DFT results

r2SCAN+rVV10 run on ordered Mg0.5Hg0.5S [No. 160] finished: lowest optical-branch frequency at the BZ center (negative for an imaginary mode) = -26.23 cm^-1
r2SCAN+rVV10 run on Pb2SiC [P-6m2] finished: volume per atom = 28 Å^3/atom
PBE run on ordered Sn0.5GeSi1.5N4 [No. 6] finished: me* = 0.35 m_e
PBE+U run on Cd8Pd2GdTb [No. 65] finished: volume per atom = 23 Å^3/atom
vdW-DF run on MnPS3 [C2/m] finished: net magnetic moment μ = 0.0 μ_B/atom
PBEsol run on monoclinic gallium(III) oxide, +2% (100) biaxial strain finished: E_strain = 5.822 meV per atom, half-trace of the in-plane stress tensor (compression negative) = 4.497 GPa
PBE+D3(BJ) run on ordered Sb2S1.5Te1.5 [No. 12], P = 3 GPa finished: volume per atom = 26 Å^3/atom
PET-OMat-S (machine-learned potential) run on GeSi2N4 [No. 6], -3% (100) biaxial strain finished: E_strain = 27.10 meV per atom, half-trace of the in-plane stress tensor (compression negative) = -13.13 GPa
PBE run on ordered Cd0.2Hg0.8Se [No. 119] finished: formation enthalpy = -0.3 eV per atom
PBE run on CsPbCl3 [Pm-3m], on the lattice of CsHgCl3 finished: bulk modulus B0 = 46 GPa [experimental value: unstrained CsPbCl3 (cubic perovskite, Pm-3m): bulk modulus 20.5 GPa (single crystal, 323 K, adiabatic, Hill average from single-crystal elastic constants, ultrasonic pulse)]
PET-OMAD-S (machine-learned potential) run on PbCd5Se6 [P3m1], -1.2% biaxial strain in the (0001) plane finished: volume per atom = 29 Å^3/atom
SevenNet-0 (machine-learned potential) run on LiAlF4 (lithium tetrafluoroaluminate) [No. 166] finished: lowest optical-branch frequency at the BZ center (negative for an imaginary mode) = -162.9 cm^-1
LDA run on WTiO5 [No. 38], -1.5% (010) biaxial strain (remark: doubtful: the cells may differ in a second way, such as a distortion that only some of them made, so their differences needn't come from the stated change) finished: E_strain = 5.639 meV per atom, half-trace of the in-plane stress tensor (compression negative) = -4.618 GPa
PBEsol run on CsSrBr3 [Pnma] finished: volume per atom = 40 Å^3/atom
PBE run on C15 Co2Nb [No. 227], +1.5% (001) biaxial strain finished: density of states N(E) averaged over approximately EF ± 0.2 eV = 1.633 states/eV per atom, spin polarization P close to the Fermi level = -6.78 %, maximum site-projected spin moment = 0.234 Bohr magnetons, E_strain = 5.797 meV per atom, half-trace of the in-plane stress tensor (compression negative) = 5.088 GPa
PBE0 run on B4N3P [No. 187] finished: calculated VBM–CBM gap = 1.0 eV
SevenNet-l3i5 (machine-learned potential) run on SnSiGe [No. 8], ε_biax = +1.6% in the (100) plane, all other strains zero finished: E_strain = 5.297 meV per atom, half-trace of the in-plane stress tensor (compression negative) = 1.956 GPa
PBEsol run on SnAlCe [No. 109], -1.6% (001) biaxial strain finished: volume per atom = 24 Å^3/atom
MACE-MPA-0 (machine-learned potential) run on CdZn4S5 [I-4m2] finished: second-order elastic constant C44 = 38.62 GPa, Poisson's ratio (Voigt–Reuss–Hill average) = 0.320, longitudinal sound velocity vl (polycrystalline) = 4.964 km/s, shear sound speed (polycrystalline) = 2.554 km/s, θD^el = 307.2 K
SevenNet-0 (machine-learned potential) run on ZnCd2Cl6, free-standing 2D crystal, +1.2% equibiaxial in-plane strain (remark: without LO-TO splitting) finished: highest-frequency Γ mode without LO–TO splitting = 203 cm^-1
PBEsol run on ordered Na0.5Li2.5P [No. 156], +1% (0001) biaxial strain finished: a-axis length = 4.317 Å, lattice parameter c = 7.979 Å, volumetric mass density = 1.542 g/cm^3, average nearest-neighbor distance = 2.522 Å, distance from sodium to the closest atom in its first coordination shell = 2.680 Å, first-shell Na bond distance (max.) = 2.960 Å
GLLB-SC run on chalcopyrite magnesium silicon phosphide finished: hole eff. mass (directional harmonic avg.) = 0.391 m_e
PBEsol run on Li2SbNbO6 [No. 148], uniaxial strain ε = -0.75% along [0001] (remark: without LO-TO splitting) finished: highest-frequency Γ mode without LO–TO splitting = 834 cm^-1
rVV10 run on BN (boron nitride) [No. 225] finished: calculated VBM–CBM gap = 1.0 eV [experimental value: BN (hexagonal, P63/mmc): band gap 5.95 eV (single crystal, direct)]
PBEsol run on ScYN2 [No. 12] finished: volume per atom = 13 Å^3/atom
AM05 run on fcc Ir [Fm-3m] finished: density of states N(E) averaged over approximately EF ± 0.2 eV = 0.882 states/eV per atom, average Fermi velocity = 8.171 10⁵ m/s, modulus of rigidity (Hill average) = 247.7 GPa, polycrystalline Young's modulus (Hill) = 613.9 GPa, second-order elastic constant C11 = 655.9 GPa, second-order elastic constant C12 = 260.8 GPa [experimental value: shear modulus 214 GPa, Young's modulus 530 GPa, C11 600 GPa (fcc, 298 K, adiabatic), C12 242 GPa (single crystal, 300 K)]
rev-vdW-DF2 run on rhombohedral graphite (carbon) [No. 166], C2/m before relaxation finished: volumetric mass density = 2.285 g/cm^3, average nearest-neighbor distance = 1.424 Å, a-axis length = 2.466 Å, lattice parameter c = 9.946 Å, smallest separation between any carbon atom and another atom = 1.424 Å [experimental value: a = 2.456, c = 10.044 Å (rhombohedral graphite); C (hexagonal diamond (lonsdaleite, 2H), P63/mmc): density 3.52 g/cm³ (theoretical density from lattice constants)]
RPBE run on Ta2Li16N8O [No. 148] finished: calculated VBM–CBM gap = 3.5 eV
PW91 run on TiZnMnO4 [No. 74], uniaxial strain ε = +1.5% along [001] finished: calculated VBM–CBM gap = 0.0 eV
HSE06+D3(BJ) run on ordered In0.4Al0.6P0.4As0.6 [No. 160], P = 4 GPa finished: calculated Eg^dir = 1.907 eV
PBE run on LuPb2NbO6 [P4/mmm] finished: formation enthalpy = -2.1 eV per atom
PBEsol run on Ni2CoHfSi4 [No. 6], P = 5 GPa finished: a-axis length = 5.198 Å, lattice parameter b = 3.646 Å, lattice parameter c = 5.378 Å, volumetric mass density = 7.788 g/cm^3, average nearest-neighbor distance = 2.305 Å, distance from silicon to the closest atom in its first coordination shell = 2.184 Å